{"compound": "FePt2Ni", "space_group": "P2/m, no. 10", "method": "EAM (force field)", "Voigt–Reuss–Hill shear modulus [GPa]": 54.93, "Young's modulus E in the Hill approximation [GPa]": 151.5, "Poisson's ratio (Hill)": 0.379, "polycrystalline longitudinal sound velocity [km/s]": 4.124, "S-wave velocity of the polycrystalline material [km/s]": 1.821, "Debye temperature from elastic constants [K]": 262.6}
{"compound": "In6GaP7", "space_group": "R3", "method": "GGA-PBEsol", "Voigt–Reuss–Hill shear modulus [GPa]": 34.52, "Young's modulus E in the Hill approximation [GPa]": 88.76, "elastic modulus C11 [GPa]": 122.2, "elastic modulus C12 [GPa]": 46.12, "elastic modulus C13 [GPa]": 38.55}
{"compound": "KAlTe2", "space_group": "I4/mcm", "method": "r²SCAN", "Voigt–Reuss–Hill shear modulus [GPa]": 13.93, "Young's modulus E in the Hill approximation [GPa]": 34.27, "structural energy difference relative to the C2/c form [meV atom⁻¹]": -14.40, "Poisson's ratio (Hill)": 0.230, "polycrystalline longitudinal sound velocity [km/s]": 3.123}
{"compound": "RbHSe", "space_group": "P21/m", "method": "PET-MAD-S 1.6 (machine-learned potential)", "Voigt–Reuss–Hill shear modulus [GPa]": 5.88, "Young's modulus E in the Hill approximation [GPa]": 15.19, "Poisson's ratio (Hill)": 0.292, "polycrystalline longitudinal sound velocity [km/s]": 2.523, "S-wave velocity of the polycrystalline material [km/s]": 1.367, "Debye temperature from elastic constants [K]": 147.6}
{"compound": "Sn5Ge3Pb4", "space_group": "P3m1", "method": "MACE-MPA-0 (machine-learned potential)", "Voigt–Reuss–Hill shear modulus [GPa]": 7.33, "Young's modulus E in the Hill approximation [GPa]": 20.59, "elastic modulus C11 [GPa]": 45.39, "elastic modulus C12 [GPa]": 28.96, "elastic modulus C13 [GPa]": 31.68, "elastic modulus C33 [GPa]": 48.75}
{"compound": "Hf5TiC4N2", "space_group": "C2/m, no. 12", "method": "PET-OMat-S (machine-learned potential)", "Voigt–Reuss–Hill shear modulus [GPa]": 172.6, "Young's modulus E in the Hill approximation [GPa]": 418.8, "Poisson's ratio (Hill)": 0.213, "polycrystalline longitudinal sound velocity [km/s]": 6.338, "S-wave velocity of the polycrystalline material [km/s]": 3.827, "Debye temperature from elastic constants [K]": 551.2}
{"compound": "GaS2", "space_group": "P-1, no. 2", "method": "PET-OMat-S+D3(BJ) (machine-learned potential)", "remark": "doubtful: it relaxed to a cell whose proportions differ from the given one's by over 8%", "Voigt–Reuss–Hill shear modulus [GPa]": 16.45, "Young's modulus E in the Hill approximation [GPa]": 40.91, "Poisson's ratio (Hill)": 0.243}
{"compound": "CrVO4-type gallium(III) phosphate", "method": "SevenNet-l3i5+D3(BJ) (machine-learned potential)", "Voigt–Reuss–Hill shear modulus [GPa]": 73.11, "Young's modulus E in the Hill approximation [GPa]": 179.5, "Poisson's ratio (Hill)": 0.227, "polycrystalline longitudinal sound velocity [km/s]": 6.893, "S-wave velocity of the polycrystalline material [km/s]": 4.094, "Debye temperature from elastic constants [K]": 617.4}
{"compound": "WAu5", "space_group": "P-62m", "method": "PET-OMat-S (machine-learned potential)", "Voigt–Reuss–Hill shear modulus [GPa]": 44.23, "Young's modulus E in the Hill approximation [GPa]": 121.9, "elastic modulus C11 [GPa]": 251.7, "elastic modulus C12 [GPa]": 139.7, "elastic modulus C13 [GPa]": 120.0, "elastic modulus C33 [GPa]": 237.7}
{"compound": "LaPdGaSi", "space_group": "Cmcm, no. 63", "method": "MACE-MPA-0 (machine-learned potential)", "Voigt–Reuss–Hill shear modulus [GPa]": 34.00, "Young's modulus E in the Hill approximation [GPa]": 89.78, "Poisson's ratio (Hill)": 0.320, "polycrystalline longitudinal sound velocity [km/s]": 4.345, "S-wave velocity of the polycrystalline material [km/s]": 2.235, "Debye temperature from elastic constants [K]": 270.4}
{"compound": "Ti3GaVSe8", "space_group": "R3m, no. 160", "method": "PET-OMat-S (machine-learned potential)", "Voigt–Reuss–Hill shear modulus [GPa]": 29.37, "Young's modulus E in the Hill approximation [GPa]": 73.31, "elastic modulus C11 [GPa]": 93.20, "elastic modulus C12 [GPa]": 31.52, "elastic modulus C13 [GPa]": 24.78, "elastic modulus C33 [GPa]": 88.33}
{"compound": "Ir4N", "space_group": "Pm-3m, no. 221", "method": "r²SCAN", "remark": "doubtful: two programs disagree under PBEsol", "Voigt–Reuss–Hill shear modulus [GPa]": 57.92, "Young's modulus E in the Hill approximation [GPa]": 164.0, "elastic modulus C11 [GPa]": 502.6, "elastic modulus C12 [GPa]": 235.7, "Poisson's ratio (Hill)": 0.416, "polycrystalline longitudinal sound velocity [km/s]": 4.540}
{"compound": "Mn16SnGe", "space_group": "C2/m", "method": "PET-OMat-S (machine-learned potential)", "Voigt–Reuss–Hill shear modulus [GPa]": 56.65, "Young's modulus E in the Hill approximation [GPa]": 151.2, "Poisson's ratio (Hill)": 0.335, "polycrystalline longitudinal sound velocity [km/s]": 5.160, "S-wave velocity of the polycrystalline material [km/s]": 2.571, "Debye temperature from elastic constants [K]": 380.3}
{"compound": "IrNi2Ge4", "space_group": "R-3m, no. 166", "method": "PET-OMat-S (machine-learned potential)", "Voigt–Reuss–Hill shear modulus [GPa]": 51.11, "Young's modulus E in the Hill approximation [GPa]": 135.7, "elastic modulus C11 [GPa]": 182.7, "elastic modulus C12 [GPa]": 125.5, "elastic modulus C13 [GPa]": 74.28, "elastic modulus C33 [GPa]": 268.4}
{"compound": "HfSn4Se10", "space_group": "P-3m1, no. 164", "method": "SevenNet-l3i5+D3(BJ) (machine-learned potential)", "Voigt–Reuss–Hill shear modulus [GPa]": 16.57, "Young's modulus E in the Hill approximation [GPa]": 42.43, "elastic modulus C11 [GPa]": 87.80, "elastic modulus C12 [GPa]": 33.74, "elastic modulus C13 [GPa]": 16.09, "elastic modulus C33 [GPa]": 30.23}
{"compound": "Pt2GaSi", "space_group": "P21/m, no. 11", "method": "MACE-MPA-0 (machine-learned potential)", "Voigt–Reuss–Hill shear modulus [GPa]": 58.55, "Young's modulus E in the Hill approximation [GPa]": 155.2, "Poisson's ratio (Hill)": 0.326, "polycrystalline longitudinal sound velocity [km/s]": 4.206, "S-wave velocity of the polycrystalline material [km/s]": 2.139, "Debye temperature from elastic constants [K]": 284.2}
{"compound": "Hf2OsIn", "space_group": "P4/mmm, no. 123", "system": "constrained to the Hf2FeIn lattice", "method": "PET-OMat-S (machine-learned potential)", "Voigt–Reuss–Hill shear modulus [GPa]": 51.72, "Young's modulus E in the Hill approximation [GPa]": 139.6, "elastic modulus C11 [GPa]": 274.5, "elastic modulus C12 [GPa]": 95.84, "elastic modulus C13 [GPa]": 123.2, "elastic modulus C33 [GPa]": 179.2}
{"compound": "CuPdSn6", "space_group": "R-3, no. 148", "system": "constrained to the CuAuSn6 lattice", "method": "SevenNet-l3i5 (machine-learned potential)", "Voigt–Reuss–Hill shear modulus [GPa]": 6.39, "Young's modulus E in the Hill approximation [GPa]": 18.32, "elastic modulus C11 [GPa]": 60.10, "elastic modulus C12 [GPa]": 47.93, "elastic modulus C13 [GPa]": 41.34, "elastic modulus C33 [GPa]": 46.97}
{"compound": "Nb8Ni", "space_group": "I4/mmm", "method": "MACE-MPA-0 (machine-learned potential)", "Voigt–Reuss–Hill shear modulus [GPa]": 33.87, "Young's modulus E in the Hill approximation [GPa]": 95.74, "elastic modulus C11 [GPa]": 258.3, "elastic modulus C12 [GPa]": 152.6, "elastic modulus C13 [GPa]": 145.1, "elastic modulus C33 [GPa]": 258.9}
{"compound": "SrLiP", "space_group": "P63/mmc, no. 194", "system": "constrained to the SrLiAs lattice", "method": "MACE-MPA-0 (machine-learned potential)", "Voigt–Reuss–Hill shear modulus [GPa]": 26.51, "Young's modulus E in the Hill approximation [GPa]": 64.19, "elastic modulus C11 [GPa]": 80.37, "elastic modulus C12 [GPa]": 23.80, "elastic modulus C13 [GPa]": 17.98, "elastic modulus C33 [GPa]": 57.90}
{"compound": "AlSbSSe3", "space_group": "P1", "method": "MACE-MPA-0+D3(BJ) (machine-learned potential)", "remark": "doubtful: it relaxed to a cell whose proportions differ from the given one's by over 8%", "Voigt–Reuss–Hill shear modulus [GPa]": 12.81, "Young's modulus E in the Hill approximation [GPa]": 32.32, "Poisson's ratio (Hill)": 0.261, "polycrystalline longitudinal sound velocity [km/s]": 3.009, "S-wave velocity of the polycrystalline material [km/s]": 1.711, "Debye temperature from elastic constants [K]": 190.1}
{"compound": "PdO2F", "space_group": "C2221", "system": "on the lattice of NiO2F", "method": "PET-OMat-S (machine-learned potential)", "Voigt–Reuss–Hill shear modulus [GPa]": 32.52, "Young's modulus E in the Hill approximation [GPa]": 90.12, "Poisson's ratio (Hill)": 0.386, "polycrystalline longitudinal sound velocity [km/s]": 5.358, "S-wave velocity of the polycrystalline material [km/s]": 2.312, "Debye temperature from elastic constants [K]": 352.4}
{"compound": "Ir7Cd", "space_group": "Fm-3m, no. 225", "method": "GGA-PBEsol", "Voigt–Reuss–Hill shear modulus [GPa]": 173.8, "Young's modulus E in the Hill approximation [GPa]": 444.3, "elastic modulus C11 [GPa]": 494.9, "elastic modulus C12 [GPa]": 253.5, "elastic modulus C44 [GPa]": 221.8, "Poisson's ratio (Hill)": 0.278}
{"compound": "Pd2TeSeS2", "space_group": "P1, no. 1", "system": "44% unlike-species pairs, P1 ordering", "method": "PET-MAD-S 1.6 (machine-learned potential)", "Voigt–Reuss–Hill shear modulus [GPa]": 19.60, "Young's modulus E in the Hill approximation [GPa]": 49.33, "highest Γ-point phonon frequency of the simulation cell [cm-1]": 380.7, "relative energy E_rel (reference: P21 ordering) [meV atom⁻¹]": -5.061, "Poisson's ratio (Hill)": 0.259, "polycrystalline longitudinal sound velocity [km/s]": 3.217}
{"compound": "AgLaO2", "space_group": "R-3m, no. 166", "method": "GGA-PBEsol", "Voigt–Reuss–Hill shear modulus [GPa]": 24.22, "Young's modulus E in the Hill approximation [GPa]": 67.35, "elastic modulus C11 [GPa]": 153.9, "elastic modulus C12 [GPa]": 65.82, "elastic modulus C13 [GPa]": 72.65}
{"compound": "sodium uranate(V)", "space_group": "Pm-3m, no. 221", "method": "SevenNet-l3i5 (machine-learned potential)", "Voigt–Reuss–Hill shear modulus [GPa]": 51.77, "Young's modulus E in the Hill approximation [GPa]": 135.7, "elastic modulus C11 [GPa]": 239.9, "elastic modulus C12 [GPa]": 59.39, "elastic modulus C44 [GPa]": 35.05, "Poisson's ratio (Hill)": 0.311}
{"compound": "HgGaSbSe", "space_group": "R3m, no. 160", "method": "r²SCAN", "Voigt–Reuss–Hill shear modulus [GPa]": 24.27, "Young's modulus E in the Hill approximation [GPa]": 62.77, "elastic modulus C11 [GPa]": 83.90, "elastic modulus C12 [GPa]": 31.23, "elastic modulus C13 [GPa]": 30.52, "elastic modulus C33 [GPa]": 104.2}
{"compound": "Cr2TiW2N5", "space_group": "P3m1, no. 156", "system": "5% unlike-species pairs, P3m1 ordering", "method": "PET-OMat-S (machine-learned potential)", "Voigt–Reuss–Hill shear modulus [GPa]": 112.9, "Young's modulus E in the Hill approximation [GPa]": 290.8, "elastic modulus C11 [GPa]": 475.2, "elastic modulus C12 [GPa]": 116.6, "elastic modulus C13 [GPa]": 74.12, "elastic modulus C33 [GPa]": 582.9}
{"compound": "hcp copper", "space_group": "P63/mmc, no. 194", "method": "EAM (force field)", "Voigt–Reuss–Hill shear modulus [GPa]": 45.02, "Young's modulus E in the Hill approximation [GPa]": 122.2, "elastic modulus C11 [GPa]": 221.3, "elastic modulus C12 [GPa]": 127.5, "elastic modulus C13 [GPa]": 80.80, "elastic modulus C33 [GPa]": 265.0, "expt.": "Cu (Fm-3m): shear modulus = 45 GPa (approximate), Young's modulus = 120 GPa (hard drawn)"}
{"compound": "Pt4Co4Al", "space_group": "I4/mmm", "method": "SevenNet-0 (machine-learned potential)", "Voigt–Reuss–Hill shear modulus [GPa]": 52.77, "Young's modulus E in the Hill approximation [GPa]": 145.7, "elastic modulus C11 [GPa]": 286.5, "elastic modulus C12 [GPa]": 152.5, "elastic modulus C13 [GPa]": 166.5, "elastic modulus C33 [GPa]": 282.6}
{"compound": "Sc4SbTe3", "space_group": "P2/c, no. 13", "method": "MACE-MPA-0 (machine-learned potential)", "Voigt–Reuss–Hill shear modulus [GPa]": 30.03, "Young's modulus E in the Hill approximation [GPa]": 76.91, "highest Γ-point phonon frequency of the simulation cell [cm-1]": 200.1, "relative energy E_rel (reference: I4/mmm ordering) [meV atom⁻¹]": -4.512, "Poisson's ratio (Hill)": 0.280, "polycrystalline longitudinal sound velocity [km/s]": 4.224}
{"compound": "Al2STe2", "space_group": "Imm2", "method": "PET-MAD-S 1.6+D3(BJ) (machine-learned potential)", "Voigt–Reuss–Hill shear modulus [GPa]": 19.39, "Young's modulus E in the Hill approximation [GPa]": 47.39, "Poisson's ratio (Hill)": 0.222, "polycrystalline longitudinal sound velocity [km/s]": 3.693, "S-wave velocity of the polycrystalline material [km/s]": 2.208, "Debye temperature from elastic constants [K]": 238.2}